## aqueous equilibrium [Fe(C6H4O2)2(H2O)2]⁻ + C6H4O2²⁻ ⇌ [Fe(C6H4O2)3]³⁻ + 2 H2O, ligand, in any protonation state: catecholate
LC-ωPBE-D3(BJ)/SMD//B3LYP-D4 with no outer waters results
remark: the same calculation in ωB97M-V/SMD missed its lab check; the method's mean absolute error on like measurements is 10.4 log units
log K for binding at 25 °C: 20.1

## α-Al2O3 (R-3c), H-Ca pair (H_{i}–Ca_{Al}), charge +1, spin 1/2, about C1 symmetry, nucleus: Al with 6 O at 1.79 to 2.24 Å, 2.24 Å from the atom with the most spin
r²SCAN on HSE06 geometries results
remark: the isotropic part lacks core polarization
a_iso(²⁷Al): -17.0 MHz
b(²⁷Al) = (A∥ − A_iso)/2: 0.38 MHz

## Ge4Se3S (P-1), substitutional Co impurity at the Ge site (CoGe), ordered alloy, host site 2i (neighbors: 1 × S, 2 × Se, ⟨d⟩ = 2.53 Å)
r²SCAN+rVV10 results
remark: this charge state isn't settled
net atomic charge of Co from Bader analysis, defect charge state -3: 0.38 e

## H-Si(110) surface with each top Si atom singly terminated, etch step (*Si)(*SiH)2SiH + Br2(g) → (*Si)(*SiH)2SiBr + HBr(g) (Br2 replacing H), simulation box with 1.25 nm² in-plane area
rev-vdW-DF2//r²SCAN+rVV10 results
remark: not checked against measurements
binding energy of the reactant to the surface (negative if bound): -0.34 eV
E_rxn (non-interacting products minus non-interacting reactants): -1.79 eV

## aminated monoclinic HfO2(001), with 3.8 bridging NH2 and 3.8 bridging OH per nm², surface O atom (bonded to 2 Hf; accepting an H bond from N; 0.9 Å below the adsorbate-free surface's top heavy atom) beside reacted Hf(NMe2)4 (turned into C8H25HfN4 (with H from the slab, on N and O)), coverage 0.95 per nm²
r²SCAN+rVV10 results
remark: the surface is metastable, as it has a lower form; other products may be lower
O-Hf bond length (min): 1.97 Å
O-Hf bond length (max): 2.07 Å
H···A distance as acceptor A in N–H···A: 1.79 Å

## amorphous In-Ga mixed oxide with a molar In-to-Ga ratio of 2:1, O atom (bonded to 3 In and 1 Ga; 2.40 Å from the defect) at interstitial H (charge -1; as H on metal; nearest metals Ga at 1.7 Å, In at 1.9 Å, Ga at 3.0 Å, In at 3.2 Å and In at 3.4 Å)
HSE06 on r²SCAN geometries results
remark: such values missed their lab check; a learned potential made the glass; the structure isn't a minimum in HSE06; usually not the lowest form at this charge
oxygen-17 quadrupolar coupling C_Q: -2.33 MHz

## amorphous 3:1:1 indium-gallium-zinc oxide, O atom (bonded to 3 In and 1 Zn; 3.71 Å from the defect) at an O vacancy holding two H (charge 0; as two H on metals; the missing O was bonded to 3 In and 1 Zn; nearest metals In at 2.1 Å, In at 2.1 Å, Zn at 2.3 Å, In at 2.5 Å and Zn at 2.9 Å)
r²SCAN results
remark: such values missed their lab check; a learned potential made the glass
oxygen-17 quadrupolar coupling C_Q: -2.77 MHz
EFG tensor asymmetry: 0.34

## As2Se3 (C2/m), substitutional Re impurity at the As site (ReAs), 4i site, CN = 6 (Se), mean d = 2.68 Å
r²SCAN+rVV10 results
nearest-neighbour Re–Se distance, charge state +2: 2.44 Å
displacement of Re from the lattice site in charge state +2: 0.12 Å
nearest-neighbour Re–Se distance, charge state +1: 2.47 Å
displacement of Re from the lattice site in charge state +1: 0.15 Å
nearest-neighbour Re–As distance, charge state -1: 2.46 Å
displacement of Re from the lattice site in charge state -1: 0.53 Å